{"formula": "LiCrBr4", "sg": "P2/m", "case": "sheet, 1 layer", "xc": "rVV10", "formation energy per atom [eV atom⁻¹]": -1.22}
{"formula": "CaSeO4", "sg": "Cmce", "xc": "optB86b-vdW", "remark": "doubtful: it includes the strain energy of another functional's geometry", "formation energy per atom [eV atom⁻¹]": -1.80, "expt.": "CaSeO4 (phase not stated): formation enthalpy -1120 kJ/mol"}
{"formula": "Nb2Ta", "sg": "Cmmm", "xc": "r2SCAN+SOC", "formation energy per atom [eV atom⁻¹]": 0.00}
{"formula": "Mo2W3S7Se3", "sg": "Cm", "xc": "vdW-DF3-opt2", "remark": "doubtful: it includes the strain energy of another functional's geometry", "formation energy per atom [eV atom⁻¹]": -0.89}
{"formula": "Tl5Cl3Br2", "sg": "C2/m", "xc": "DFT (LDA)", "remark": "doubtful: it includes the strain energy of another functional's geometry", "formation energy per atom [eV atom⁻¹]": -1.02}
{"formula": "Ag4GeSb3", "sg": "Pm-3m", "xc": "rMS-RPBEl", "remark": "doubtful: it includes the strain energy of another functional's geometry", "formation energy per atom [eV atom⁻¹]": 0.21}
{"formula": "NbCl4", "sg": "C2/m", "xc": "PET-MAD-S 1.6 (machine-learned potential)", "remark": "doubtful: it includes the strain energy of another functional's geometry", "formation energy per atom [eV atom⁻¹]": -1.55, "expt.": "formation enthalpy -694.5 kJ/mol (298 K)"}
{"formula": "Al6Ag2AsP3Te4", "sg": "Fmm2", "xc": "DFT-HSE06", "formation energy per atom [eV atom⁻¹]": -0.55}
{"formula": "IrTi2Zr", "sg": "Ama2", "xc": "DFT-PBEsol", "formation energy per atom [eV atom⁻¹]": -0.50}
{"formula": "BaSbAsO6", "sg": "P312", "xc": "BEEF-vdW", "remark": "doubtful: it includes the strain energy of another functional's geometry", "formation energy per atom [eV atom⁻¹]": -1.84}
{"formula": "Pb2AgYS4", "sg": "P2/m", "xc": "DFT-PBEsol", "formation energy per atom [eV atom⁻¹]": -0.90}
{"formula": "Sb4As2Te3S", "sg": "Cm", "xc": "DFT (LDA)", "remark": "doubtful: it includes the strain energy of another functional's geometry", "formation energy per atom [eV atom⁻¹]": -0.05}
{"formula": "In2Te5(I)", "xc": "rVV10", "formation energy per atom [eV atom⁻¹]": -0.19, "expt.": "In2Te5 (phase not stated): formation enthalpy -175.3 kJ/mol (298.15 K)"}
{"formula": "Nb3LiO8", "sg": "P21/c", "xc": "vdW-DF-cx", "formation energy per atom [eV atom⁻¹]": -2.90}
{"formula": "Ag2Sb2SeS5", "sg": "Cm", "xc": "DFT-r2SCAN", "formation energy per atom [eV atom⁻¹]": -0.14}
{"formula": "NbTaPtTe6", "sg": "Cm", "xc": "DFT-HSE06", "remark": "doubtful: it includes the strain energy of another functional's geometry", "formation energy per atom [eV atom⁻¹]": -0.50}
{"formula": "Cu2Ti", "sg": "Cmcm", "xc": "DFT-HSE06", "remark": "doubtful: it includes the strain energy of another functional's geometry", "formation energy per atom [eV atom⁻¹]": -0.05}
{"formula": "ZrSnPtSe5S", "sg": "Cm", "xc": "MS1", "remark": "doubtful: it includes the strain energy of another functional's geometry", "formation energy per atom [eV atom⁻¹]": -0.70}
{"formula": "V4Hf4Si3Ge", "sg": "Amm2", "xc": "DFT-r2SCAN", "formation energy per atom [eV atom⁻¹]": -0.75}
{"formula": "Ga2Se5", "sg": "C2/m", "xc": "PET-MAD-S 1.6+D3(BJ) (machine-learned potential)", "formation energy per atom [eV atom⁻¹]": -0.47}
{"formula": "Sn2ZrSe6", "sg": "R-3", "xc": "DFT-r2SCAN", "remark": "doubtful: it includes the strain energy of another functional's geometry", "formation energy per atom [eV atom⁻¹]": -0.74}
{"formula": "Cu2MgSiS2Te2", "sg": "Fmm2", "xc": "DFT-PBEsol", "formation energy per atom [eV atom⁻¹]": -0.43}
{"formula": "PbCd3Se2Te2", "sg": "Amm2", "xc": "DFT-r2SCAN", "formation energy per atom [eV atom⁻¹]": -0.57}
{"formula": "Sc4CP2", "sg": "Pbam", "xc": "DFT-PBEsol", "formation energy per atom [eV atom⁻¹]": -1.13}
{"formula": "NbGe", "sg": "P213", "xc": "PET-OMAD-S (machine-learned potential)", "formation energy per atom [eV atom⁻¹]": -0.48}
{"formula": "CuMoTiHf", "sg": "P4mm", "xc": "r2SCAN+SOC", "formation energy per atom [eV atom⁻¹]": -0.12}
{"formula": "RhAgCs2F6", "sg": "Fm-3m", "xc": "DFT-r2SCAN", "formation energy per atom [eV atom⁻¹]": -2.28}
{"formula": "Cs2NaAs", "sg": "P63/mmc", "xc": "MACE-MPA-0 (machine-learned potential)", "remark": "doubtful: it relaxed to a cell whose proportions differ from the given one's by over 8%", "formation energy per atom [eV atom⁻¹]": -0.33}
{"formula": "Sr4As2ClBr", "sg": "P2/m", "xc": "DFT-PBEsol", "formation energy per atom [eV atom⁻¹]": -1.67}
{"formula": "Ag2Ca4CN", "sg": "Amm2", "xc": "DFT-PBEsol", "formation energy per atom [eV atom⁻¹]": -0.21}
{"formula": "HfPt2S3Se3", "sg": "Cm", "xc": "r2SCAN+rVV10", "remark": "doubtful: it includes the strain energy of another functional's geometry", "formation energy per atom [eV atom⁻¹]": -0.83}
{"formula": "Co2FeScSb2", "sg": "Pmn21", "xc": "DFT-PBEsol", "formation energy per atom [eV atom⁻¹]": -0.36}